* σ-Nb2Pt: DFT (r2SCAN) states at the Fermi level 0.93 per eV per atom
* CaAu2Al2 (space group I4/mmm): DFT (r2SCAN) states at the Fermi level 0.46 per eV per atom